Computed values

trigonal LiP [No. 154]
functional: HSE06 hybrid DFT
calculated E$_{gap}$: 0.63 eV

rhombohedral SmLiSe2 [R-3m, No. 166]
functional: DD-RSH-CAM
remark: 4f levels left out
calculated E$_{gap}$: 2.42 eV

orthorhombic NaLiUO$_4$ [No. 26]
functional: r2SCAN meta-GGA
calculated E$_{gap}$: 2.21 eV

monoclinic AlNCl$_4$ [No. 12]
functional: HSE06 hybrid DFT
calculated E$_{gap}$: 4.33 eV

monoclinic RbKWO$_4$ [No. 8]
functional: r2SCAN meta-GGA
calculated E$_{gap}$: 5.22 eV

tetragonal LaOsPO [No. 129]
functional: r2SCAN meta-GGA
calculated E$_{gap}$: 0.00 eV

orthorhombic Na$_5$PS$_4$Cl$_2$ [No. 38]
functional: DD-RSH-CAM
calculated E$_{gap}$: 5.53 eV

rhombohedral Sr$_2$NH [No. 166]
functional: HSE06 hybrid DFT
calculated E$_{gap}$: 2.76 eV

Tl2(C3H6)(B12H12) [P1]
functional: HSE06 hybrid DFT
calculated E$_{gap}$: 5.51 eV

Tl2ReNCl4 [P4mm]
functional: rev-vdW-DF2
calculated E$_{gap}$: 0.65 eV

triclinic ICl$_3$ [No. 2]
functional: HSE06 hybrid DFT
calculated E$_{gap}$: 2.49 eV

rhombohedral CsZn2BO3F2 [R32, No. 155]
functional: r2SCAN meta-GGA
calculated E$_{gap}$: 4.10 eV

tetragonal KLiSe [No. 129]
functional: HSE06 hybrid DFT
calculated E$_{gap}$: 3.62 eV

NbHS2 [R3m]
functional: HSE06 hybrid DFT
calculated E$_{gap}$: 2.32 eV

MgSiF6 [Fm-3m]
functional: HSE06 hybrid DFT
calculated E$_{gap}$: 10.02 eV

monoclinic NaAuSb$_2$I$_8$ [No. 12]
functional: HSE06 hybrid DFT
calculated E$_{gap}$: 2.00 eV

rhombohedral PbBi$_2$S$_4$ [No. 166]
functional: r2SCAN+rVV10
calculated E$_{gap}$: 1.06 eV

rhombohedral BaSr$_3$N$_2$Cl$_2$ [No. 160]
functional: HSE06 hybrid DFT
calculated E$_{gap}$: 2.37 eV

tetragonal Rb$_2$(N$_3$)Br [No. 127]
functional: HSE06 hybrid DFT
calculated E$_{gap}$: 5.23 eV

Na3BN2 [P42/mnm]
functional: r2SCAN meta-GGA
calculated E$_{gap}$: 1.92 eV

LiY2Ga [Fm-3m]
functional: DFT (PBEsol)
calculated E$_{gap}$: 0.00 eV

monoclinic Cs$_2$Cu$_2$SnO$_4$ [No. 5]
functional: r2SCAN meta-GGA
calculated E$_{gap}$: 2.02 eV

hexagonal HfZrN$_2$Se [No. 187]
functional: r2SCAN meta-GGA
calculated E$_{gap}$: 0.74 eV

RaTeI [Pnma]
functional: HSE06 hybrid DFT
calculated E$_{gap}$: 1.28 eV